| compound | system | functional | shortest Rh–Si bond length between adsorbate and surface [Å] | shortest Rh(adsorbate)–Rh(surface) bond length [Å] | shortest N–Rh bond length between adsorbate and surface [Å] | shortest N–Si bond length between adsorbate and surface [Å] | Rh-N bond length of the adsorbed species [Å] | maximum C-N bond length within the adsorbate [Å] |
|---|---|---|---|---|---|---|---|---|
| Rh(Me-amd)(CO) adsorbed on Si-terminated MnP-type RhSi(011) (axes b < a < c) | Me-amd: N,N'-dimethylacetamidinate | rev-vdW-DF2 | 2.32 | 2.72 | 2.44 | 1.83 | 2.21 | 1.47 |